{"formula": "AlGaO3", "sg": "No. 8", "case": "+0.75% biaxial strain in the (100) plane", "xc": "DFT-PBEsol", "cell volume per atom [A^3/atom]": 10.1}
{"formula": "Br2Pb", "sg": "No. 62", "case": "+2% uniaxial strain along [100]", "xc": "r2SCAN+rVV10", "cell volume per atom [A^3/atom]": 36.1}